First-principles data

SnMnCs<sub>2</sub>Cl<sub>6</sub> (Fm-3m), transition: Néel
functional: r2SCAN linear response, mean field
molecular-field Néel point from a linear-response calculation: 11 K

V<sub>2</sub>RbHS<sub>2</sub> (P4/mmm), transition: Néel
functional: r2SCAN linear response, mean field
molecular-field Néel point from a linear-response calculation: 1640 K

FeO (P42/mmc), transition: Néel
functional: r2SCAN+U linear response
molecular-field Néel point from a linear-response calculation: 239 K
θ<sub>CW</sub> (linear response): -365 K
experimental value: FeO (Fm-3m): Curie-Weiss temperature = -570 K (fcc magnetic ion lattice)

Th<sub>4</sub>Mn<sub>2</sub>As<sub>3</sub>N<sub>4</sub> (I4/mmm), transition: Néel
functional: PBE linear response, mean field
molecular-field Néel point from a linear-response calculation: 895 K

ReLi<sub>2</sub>O<sub>3</sub> (C2/c)
functional: r2SCAN linear response, mean field
molecular-field Néel point from a linear-response calculation: 1150 K

Ba2TcO4 (I4/mmm)
functional: r2SCAN linear response, mean field
molecular-field Néel point from a linear-response calculation: 900 K

LuMn2Te5 (P4/nmm), transition: Néel
functional: r2SCAN linear response, mean field
molecular-field Néel point from a linear-response calculation: 1034 K

CsFeO2 (I-42d)
functional: r2SCAN linear response, mean field
molecular-field Néel point from a linear-response calculation: 1650 K